Simulation summary

compound  space group  case  method  remark  result
YCuSn  P63mc  -  WC  -  density of states N(E) averaged over approximately E_F ± 0.2 eV 0.163 states/eV per atom
Ti5Si  Cmmm  -  r²SCAN  -  density of states N(E) averaged over approximately E_F ± 0.2 eV 1.005 states/eV per atom
Ti2NiSi  P4/mmm  -  HISS  -  density of states N(E) averaged over approximately E_F ± 0.2 eV 0.692 states/eV per atom; avg. Fermi velocity v_F 3.605 10⁵ m/s
TiMo7  P4/mmm  -2% biaxial strain in the (001) plane  WC  -  density of states N(E) averaged over approximately E_F ± 0.2 eV 0.503 states/eV per atom
NbNiSi  P6_3mc, no. 186  -  r²SCAN  -  density of states N(E) averaged over approximately E_F ± 0.2 eV 0.584 states/eV per atom; free-carrier plasma energy averaged over all directions 2.483 eV; intraband plasma frequency ω_p (E ∥ ab) 1.563 eV; intraband plasma frequency ω_p (E ∥ c) 3.689 eV; ⟨ρλ⟩ (orientational average) 20.07 10⁻¹⁶ Ω m²; in-plane ρ_0 × λ (⊥ c) 47.88 10⁻¹⁶ Ω m²
Al4N3As  Pmm2, no. 25  with the lattice vectors of Ga4N3As  GGA-PBEsol  -  density of states N(E) averaged over approximately E_F ± 0.2 eV 0.103 states/eV per atom
TiV3  P4/mmm, no. 123  -  r²SCAN  -  density of states N(E) averaged over approximately E_F ± 0.2 eV 1.901 states/eV per atom; avg. Fermi velocity v_F 3.203 10⁵ m/s; free-carrier plasma energy averaged over all directions 7.279 eV; intraband plasma frequency ω_p (E ∥ ab) 7.202 eV; intraband plasma frequency ω_p (E ∥ c) 7.431 eV; ⟨ρλ⟩ (orientational average) 3.795 10⁻¹⁶ Ω m²
Ti2Nb4N3  Cm, no. 8  -  mBEEF  -  density of states N(E) averaged over approximately E_F ± 0.2 eV 0.347 states/eV per atom
α-TiAu  -  +0.8% [001] uniaxial strain  rMS-RPBEl  -  density of states N(E) averaged over approximately E_F ± 0.2 eV 0.518 states/eV per atom; avg. Fermi velocity v_F 4.334 10⁵ m/s; energy relative to the unstrained structure 0.306 meV atom⁻¹; uniaxial tensile stress (negative in compression) 0.874 GPa
WAu2Ag  P4/mmm  -  GGA-PBEsol  -  density of states N(E) averaged over approximately E_F ± 0.2 eV 0.569 states/eV per atom; avg. Fermi velocity v_F 5.311 10⁵ m/s; G_H 52.38 GPa; VRH Young's modulus 143.8 GPa; elastic modulus C11 268.6 GPa; elastic modulus C12 131.7 GPa
W2MoGeC4  P3m1, no. 156  (11-20) biaxial strain, ε = -1%  mBEEF  -  density of states N(E) averaged over approximately E_F ± 0.2 eV 0.503 states/eV per atom
Ta4Nb3  P6/mmm, no. 191  biaxially strained by -3.6% in the (0001) plane, cell otherwise fixed  r²SCAN  -  density of states N(E) averaged over approximately E_F ± 0.2 eV 0.737 states/eV per atom; energy relative to the unstrained structure 69.41 meV atom⁻¹; avg. in-plane stress (+ = tension) -18.79 GPa
CaLiYIn  F-43m, no. 216  with the lattice vectors of CaLiScIn  r²SCAN  -  density of states N(E) averaged over approximately E_F ± 0.2 eV 0.554 states/eV per atom; avg. Fermi velocity v_F 4.010 10⁵ m/s
Mg2CuSn  F-43m, no. 216  with the lattice vectors of Li2CuSn  GGA-PBEsol  doubtful  density of states N(E) averaged over approximately E_F ± 0.2 eV 0.361 states/eV per atom; avg. Fermi velocity v_F 9.648 10⁵ m/s
Mo2SiGe  Cmmm  on the lattice of Ti2SiGe  GGA-PBEsol  -  density of states N(E) averaged over approximately E_F ± 0.2 eV 0.917 states/eV per atom; avg. Fermi velocity v_F 4.499 10⁵ m/s
L12 Ni3In  -  +2.4% uniaxial deformation along [001], cell otherwise fixed  WC  -  density of states N(E) averaged over approximately E_F ± 0.2 eV 1.046 states/eV per atom; avg. Fermi velocity v_F 2.269 10⁵ m/s; spin polarization P close to the Fermi level -49.20 %; highest spin moment of any atom 0.264 Bohr magnetons